Calculated properties

When a neutral Sn vacancy in Pd5CuSn2 (Pbam) (32-atom cell) is calculated with r2SCAN, the average outward displacement of the defect's nearest neighbors is -0.032 Å and the displacement d_max of the most displaced host atom is 0.098 Å.

When a neutral Au-on-In antisite defect in hexagonal InAu2Sb (P-6m2, no. 187) (32-atom cell) is calculated with r2SCAN, the average outward displacement of the defect's nearest neighbors is -0.007 Å and the displacement d_max of the most displaced host atom is 0.023 Å.

When a neutral Mn vacancy in Sc2MnAgC (P4/mmm) (30-atom cell) is calculated with r2SCAN (remark: not the ground state), the average outward displacement of the defect's nearest neighbors is 0.014 Å and the displacement d_max of the most displaced host atom is 0.044 Å.

We ran r2SCAN+D3(BJ) on a neutral Te vacancy in monoclinic ordered ZrS1.5Te0.5 (C2/m, no. 12) (36-atom cell) and found that its average outward displacement of the defect's nearest neighbors is 0.301 Å and its displacement d_max of the most displaced host atom is 0.312 Å.

We ran r2SCAN on a neutral Mo vacancy in TiMoAlC (P63mc) (32-atom cell) and found that its average outward displacement of the defect's nearest neighbors is 0.018 Å and its displacement d_max of the most displaced host atom is 0.078 Å.

We ran r2SCAN on a neutral Si-on-Mg antisite defect (site 2 of 2) in tetragonal Mg2YSi2 (P4/mmm, no. 123) (30-atom cell) and found that its average outward displacement of the defect's nearest neighbors is -0.064 Å and its displacement d_max of the most displaced host atom is 0.173 Å.

When a neutral Cu vacancy in trigonal Sr2Cu3Al6 (P31m, no. 157) (33-atom cell) is calculated with r2SCAN, the average outward displacement of the defect's nearest neighbors is 0.113 Å and the displacement d_max of the most displaced host atom is 0.473 Å.

We ran r2SCAN on a neutral Sn vacancy (site 2 of 3) in InAuNiSn (P3m1) (36-atom cell) and found that its average outward displacement of the defect's nearest neighbors is 0.070 Å and its displacement d_max of the most displaced host atom is 0.145 Å.

When a neutral Al-on-La antisite defect in tetragonal La2Rh4AlGe3 (P-4m2, no. 115) (40-atom cell) is calculated with r2SCAN, the average outward displacement of the defect's nearest neighbors is -0.046 Å and the displacement d_max of the most displaced host atom is 0.268 Å.

We ran r2SCAN on a neutral Ti vacancy (next to 4 C and 2 O) in orthorhombic Ti4C3O (Cmmm, no. 65) (32-atom cell) and found that its average outward displacement of the defect's nearest neighbors is 0.091 Å and its displacement d_max of the most displaced host atom is 0.135 Å.

We ran r2SCAN on a neutral Al vacancy (7-fold site) in rhombohedral YPd4Al3 (R-3m, no. 166) (32-atom cell) and found that its average outward displacement of the defect's nearest neighbors is -0.009 Å and its displacement d_max of the most displaced host atom is 0.096 Å.

We ran r2SCAN on a neutral Mg-on-Hg antisite defect (site 2 of 2) in tetragonal MgCdHgTe3 (P-4m2, no. 115) (24-atom cell) and found that its average outward displacement of the defect's nearest neighbors is -0.045 Å and its displacement d_max of the most displaced host atom is 0.046 Å.

We ran PBEsol on a neutral S vacancy (site 1 of 2) in RaHfS3 (Pm) (30-atom cell) and found that its average outward displacement of the defect's nearest neighbors is 0.108 Å and its displacement d_max of the most displaced host atom is 0.291 Å.

When a neutral Hf vacancy (site 2 of 3) in trigonal Hf2Se3 (P-31c, no. 163) (40-atom cell) is calculated with r2SCAN, the average outward displacement of the defect's nearest neighbors is 0.012 Å and the displacement d_max of the most displaced host atom is 0.096 Å.

We ran r2SCAN on a neutral Se-on-Pd antisite defect in monoclinic Ba4PdSeI2 (P2/m, no. 10) (32-atom cell) and found that its average outward displacement of the defect's nearest neighbors is 0.084 Å and its displacement d_max of the most displaced host atom is 0.184 Å.

When a neutral Ba vacancy in tetragonal BaNi2SnSb (P4/nmm, no. 129) (30-atom cell) is calculated with r2SCAN, the average outward displacement of the defect's nearest neighbors is -0.043 Å and the displacement d_max of the most displaced host atom is 0.089 Å.

We ran r2SCAN on a neutral Ag-on-Y antisite defect (site 2 of 3) in tetragonal CaY3Ag4 (P4/mmm, no. 123) (32-atom cell) and found that its average outward displacement of the defect's nearest neighbors is 0.071 Å and its displacement d_max of the most displaced host atom is 0.146 Å.

When a neutral Te vacancy (site 1 of 2) in La4InTe3 (I4/mmm) (32-atom cell) is calculated with r2SCAN, the average outward displacement of the defect's nearest neighbors is -0.017 Å and the displacement d_max of the most displaced host atom is 0.046 Å.

When a neutral Mg-on-Ni antisite defect (site 4 of 4) in monoclinic MgZr3Ni8 (Cm, no. 8) (36-atom cell) is calculated with r2SCAN, the average outward displacement of the defect's nearest neighbors is 0.041 Å and the displacement d_max of the most displaced host atom is 0.130 Å.

When a neutral Sc-on-Rh antisite (site 1 of 3) in La2ScRh4P3 (P-4m2) (30-atom cell) is calculated with r2SCAN, the average outward displacement of the defect's nearest neighbors is 0.101 Å and the displacement d_max of the most displaced host atom is 0.120 Å.

We ran r2SCAN on a neutral Ga-on-P antisite defect (next to 2 Ga and 2 In) in monoclinic InGa2P3 (P2, no. 3) (24-atom cell) and found that its average outward displacement of the defect's nearest neighbors is 0.061 Å and its displacement d_max of the most displaced host atom is 0.154 Å.

We ran r2SCAN on a neutral Pt vacancy in beta-platinic oxide (24-atom cell) and found that its average outward displacement of the defect's nearest neighbors is -0.027 Å and its displacement d_max of the most displaced host atom is 0.191 Å.

We ran r2SCAN+D3(BJ) on a neutral Mo vacancy in hexagonal TaMoS4 (P-6m2, no. 187) (24-atom cell) and found that its average outward displacement of the defect's nearest neighbors is 0.059 Å and its displacement d_max of the most displaced host atom is 0.077 Å.

When a neutral Ti-on-W antisite defect in rhombohedral Ti2WTa2C5 (R3m, no. 160) (40-atom cell) is calculated with r2SCAN, the average outward displacement of the defect's nearest neighbors is -0.009 Å and the displacement d_max of the most displaced host atom is 0.099 Å.

When a neutral Se vacancy (site 2 of 3) in trigonal ordered Mg0.125Zn0.875S0.625Se0.375 (P3m1, no. 156) (48-atom cell) is calculated with r2SCAN, the average outward displacement of the defect's nearest neighbors is -0.378 Å and the displacement d_max of the most displaced host atom is 0.430 Å.

When a neutral C vacancy (site 4 of 5) in rhombohedral Ti3TaWC5 (R3m, no. 160) (40-atom cell) is calculated with r2SCAN, the average outward displacement of the defect's nearest neighbors is 0.068 Å and the displacement d_max of the most displaced host atom is 0.073 Å.

When a neutral Mg-on-Nb antisite defect in tetragonal MgNbPd6 (P4/mmm, no. 123) (32-atom cell) is calculated with r2SCAN, the average outward displacement of the defect's nearest neighbors is 0.028 Å and the displacement d_max of the most displaced host atom is 0.029 Å.

We ran r2SCAN on a neutral Pt vacancy in Nb6VPt (I4/mmm) (32-atom cell) and found that its average outward displacement of the defect's nearest neighbors is -0.088 Å and its displacement d_max of the most displaced host atom is 0.088 Å.

We ran r2SCAN on a neutral Si vacancy (site 2 of 5) in Ge5Si7 (P2) (48-atom cell) and found that its average outward displacement of the defect's nearest neighbors is -0.243 Å and its displacement d_max of the most displaced host atom is 0.357 Å.

We ran r2SCAN on a neutral Pd vacancy in orthorhombic La2PdAs (Cmcm, no. 63) (32-atom cell) and found that its average outward displacement of the defect's nearest neighbors is 0.040 Å and its displacement d_max of the most displaced host atom is 0.114 Å.

When a neutral Y vacancy (next to 8 Co, 4 P and 4 Si) in tetragonal Y2Co4Si3P (P4mm, no. 99) (40-atom cell) is calculated with PBEsol, the average outward displacement of the defect's nearest neighbors is -0.017 Å and the displacement d_max of the most displaced host atom is 0.063 Å.

We ran r2SCAN on a neutral Ge vacancy (site 2 of 2) in monoclinic PdCo7Si2Ge2 (Pm, no. 6) (24-atom cell) and found that its average outward displacement of the defect's nearest neighbors is -0.084 Å and its displacement d_max of the most displaced host atom is 0.340 Å.